Calculated properties

Within PBEsol, HfMg<sub>4</sub>Ca [P-6m2, hexagonal] (remark: doubtful: it includes the strain energy of another functional's geometry) is found to have a formation energy of 0.1 eV per atom.
Al2PAs [R3m] was studied in PBE (remark: doubtful: it includes the strain energy of another functional's geometry), where its formation energy equals -0.6 eV per atom.
wurtzite gallium monophosphide [P6<sub>3</sub>mc, hexagonal] was studied in PBEsol, where its formation energy equals -0.4 eV per atom. Measurements on GaP (F-43m) find a formation enthalpy of -103.8 kJ/mol (from red phosphorus).
Al6N5Sb [Cm] was studied in PET-OMat-S (machine-learned potential), where its formation energy equals -0.9 eV per atom.
Within r2SCAN+D3(BJ), ordered Cs<sub>0.5</sub>Rb<sub>0.5</sub>F [P4/mmm, tetragonal] is found to have a formation energy of -2.9 eV per atom.
Within PET-OMat-S (machine-learned potential), ZrRu2N3 [P-3m1] is found to have a formation energy of -0.3 eV per atom.
Within r2SCAN, anatase-type SnO2 [I41/amd] (remark: doubtful: it includes the strain energy of another functional's geometry) is found to have a formation energy of -1.8 eV per atom. Measurements on SnO2 (P42/mnm) find a formation enthalpy of -577.6 kJ/mol, or -1.995 eV/atom (298 K).
Within PBE+D3(BJ), ordered In<sub>0.5</sub>Ga<sub>0.5</sub>Te [R3m, rhombohedral] is found to have a formation energy of -0.3 eV per atom.
Within MACE-MPA-0 (machine-learned potential), LaGe<sub>2</sub>TaO<sub>8</sub> [I-4m2, tetragonal] is found to have a formation energy of -2.5 eV per atom.
ordered InTe<sub>0.5</sub>Se<sub>0.5</sub> [P4/mmm, tetragonal] was studied in MACE-MPA-0 (machine-learned potential), where its formation energy equals -0.1 eV per atom.
ordered Cd<sub>0.5</sub>Hg<sub>0.25</sub>Zn<sub>0.25</sub>Te [P3m1, trigonal] (P3m1 order with 10% unlike pairs) was studied in PBEsol, where its formation energy equals -0.3 eV per atom.
Within LDA, PtCo<sub>5</sub>Fe<sub>4</sub> [Cmmm, orthorhombic] (remark: doubtful: it includes the strain energy of another functional's geometry) is found to have a formation energy of 0.1 eV per atom.
ordered Ge<sub>1.5</sub>Si<sub>1.5</sub>N<sub>4</sub> [Pm, monoclinic] was studied in PBE (remark: doubtful: it includes the strain energy of another functional's geometry), where its formation energy equals -0.5 eV per atom.
Within PBE, Al<sub>2</sub>TiScO<sub>6</sub> [R3, rhombohedral] (remark: doubtful: it includes the strain energy of another functional's geometry) is found to have a formation energy of -3.1 eV per atom.
Within PET-OMat-S (machine-learned potential), orthorhombic SnPd is found to have a formation energy of -0.5 eV per atom.
SnTa<sub>3</sub>Se<sub>6</sub> [P6<sub>3</sub>/mcm, hexagonal] was studied in PBE, where its formation energy equals -0.8 eV per atom.
AlGaO<sub>3</sub> [R32, rhombohedral] (R32 order with 71% unlike pairs) was studied in PBE (remark: doubtful: it includes the strain energy of another functional's geometry), where its formation energy equals -2.3 eV per atom.
rhombohedral Zn2AsBr [R3m] was studied in r2SCAN+D3(BJ) (remark: doubtful: it includes the strain energy of another functional's geometry), where its formation energy equals -0.5 eV per atom.
ZrRbCsCl<sub>6</sub> [F-43m, cubic] was studied in PET-OMAD-S (machine-learned potential), where its formation energy equals -2.0 eV per atom.
Within r2SCAN, MoWTaC<sub>3</sub> [P3m1, trigonal] is found to have a formation energy of -0.1 eV per atom.
Within MACE-MPA-0 (machine-learned potential), Mg3Pd3As4 [P-43m] is found to have a formation energy of -0.3 eV per atom.
Within PET-OMAD-S (machine-learned potential), Bi<sub>2</sub>Ga<sub>3</sub>Au<sub>3</sub> [Pmm2, orthorhombic] is found to have a formation energy of 0.0 eV per atom.
FeScB<sub>4</sub> [Pbam, orthorhombic] was studied in PBE, where its formation energy equals -0.7 eV per atom.
ordered Ba<sub>0.5</sub>Ca<sub>0.5</sub>ZrO<sub>3</sub> [P4/mmm, tetragonal] (started as P4/mmm (form 1)) was studied in PBE (remark: doubtful: it includes the strain energy of another functional's geometry), where its formation energy equals -3.2 eV per atom.